Calculated properties

Ba3MoO6 in #148, substitutional F on the O site (site 1 of 2), 1 out of 24 / r2SCAN+D3(BJ)-ATM / total spin moment per cell: 1 Bohr magnetons / maximum atom-resolved spin moment: 0.461 Bohr magnetons
RbCuCl3 in #15, neutral Li at an interstitial site, supercell size: 40 atoms / r²SCAN / total spin moment per cell: 7 Bohr magnetons / maximum atom-resolved spin moment: 0.576 Bohr magnetons
La2LuScO6 in #187, substitutional Cl on the O site (next to 3 Lu), 1 out of 24 / HSE06 / total spin moment per cell: 1 Bohr magnetons / maximum atom-resolved spin moment: 0.057 Bohr magnetons
LiHfPtAl in #216, substitutional Zn on the Al site, 1 out of 8 / DD-RSH-CAM (remark: doubtful) / total spin moment per cell: 1 Bohr magnetons
lithium niobate-type MgTiO3, substitutional Mn on the Ti site, 1 out of 8 / r2SCAN-L / total spin moment per cell: 3 Bohr magnetons / maximum atom-resolved spin moment: 2.656 Bohr magnetons
Ti6CoGa2 in P-62m, Mn substituting for Ti (14-fold site), 8.33% Mn / r²SCAN (remark: doubtful) / total spin moment per cell: 0.151 Bohr magnetons
LiMnPO5 in #2, neutral vacancy on the O sublattice (site 4 of 5), supercell size: 32 atoms / r²SCAN / total spin moment per cell: 0.000 Bohr magnetons / maximum atom-resolved spin moment: 3.234 Bohr magnetons
GaSb, neutral H at an interstitial site, supercell size: 32 atoms / AM05 (remark: doubtful) / total spin moment per cell: 0.001 Bohr magnetons / maximum atom-resolved spin moment: 0.000 Bohr magnetons
ZrMo3S5Te3 in P3m1, neutral S interstitial, 36-atom cell / HSE06+D3(BJ) (remark: doubtful) / total spin moment per cell: 2.014 Bohr magnetons
CrTiHfN3 in #156, neutral vacancy on the Hf sublattice, supercell size: 24 atoms / r²SCAN (remark: not the ground state; doubtful) / total spin moment per cell: 10.78 Bohr magnetons
Zn8S3Se2Te3 in #6, substitutional Sb on the Se site (site 2 of 2), 1 out of 4 / mBEEF (remark: doubtful) / total spin moment per cell: 0.334 Bohr magnetons / maximum atom-resolved spin moment: 0.079 Bohr magnetons
NaMg2InSe4 in #121, substitutional Pb on the In site, 1 out of 5 / PBEsol / total spin moment per cell: 1 Bohr magnetons / maximum atom-resolved spin moment: 0.132 Bohr magnetons
Sc2MnS4 in #12, substitutional Au on the Mn site, 1 out of 4 / r²SCAN / total spin moment per cell: 4.025 Bohr magnetons / maximum atom-resolved spin moment: 4.402 Bohr magnetons
CaSiO3-walstromite, substitutional Ag on the Ca site (site 1 of 3), 1 out of 6 / AK13 / total spin moment per cell: 1 Bohr magnetons / maximum atom-resolved spin moment: 0.490 Bohr magnetons
Rb2LiCoCl6 in P-3m1, neutral H interstitial, 30-atom cell / B1WC / total spin moment per cell: 9 Bohr magnetons / maximum atom-resolved spin moment: 2.906 Bohr magnetons
Rb2ThPbS4 in P2/m, Br substituting for S (next to 1 Pb, 3 Rb and 2 Th), 12.5% Br / r²SCAN / total spin moment per cell: 1 Bohr magnetons / maximum atom-resolved spin moment: 0.202 Bohr magnetons
Ga7AlAsSb7 in R3m, neutral Sb-on-Ga antisite (site 6 of 7), 48-atom cell / HSE06 (remark: doubtful) / total spin moment per cell: 0.500 Bohr magnetons / maximum atom-resolved spin moment: 0.068 Bohr magnetons
IOF3 in #19, substitutional Sn on the I site, Sn doping level: 12.5% / TASK / total spin moment per cell: 1 Bohr magnetons / maximum atom-resolved spin moment: 0.230 Bohr magnetons
Al2TiO5 in #36, substitutional Zn on the Al site (site 1 of 2), 1 out of 12 / r²SCAN / total spin moment per cell: 1 Bohr magnetons / maximum atom-resolved spin moment: 0.224 Bohr magnetons
Ga4AlSb5 in Cm, neutral Ga vacancy (site 2 of 4), 30-atom cell / PBEsol / total spin moment per cell: 1 Bohr magnetons / maximum atom-resolved spin moment: 0.097 Bohr magnetons
Pb2ScTaO6 in #25, substitutional Cl on the O site (site 3 of 5), Cl doping level: 8.33% / PBE0 (remark: doubtful) / total spin moment per cell: 0.000 Bohr magnetons / maximum atom-resolved spin moment: 0.000 Bohr magnetons
CrS2 in #160, substitutional Cl on the S site (site 1 of 2), 1 out of 32 / r2SCAN-L (remark: doubtful) / total spin moment per cell: 1 Bohr magnetons / maximum atom-resolved spin moment: 1.547 Bohr magnetons
Na2In2SiS6 in Cc, B substituting for Si, 1 in 4 / r²SCAN / total spin moment per cell: 1 Bohr magnetons / maximum atom-resolved spin moment: 0.266 Bohr magnetons
15R-ZnS in #160, substitutional Sb on the Zn site (site 2 of 5), Sb doping level: 5% / PBEsol+SOC / total spin moment per cell: 0.978 Bohr magnetons / maximum atom-resolved spin moment: 0.222 Bohr magnetons / max. abs. orbital moment on a single atom: 0.117 Bohr magnetons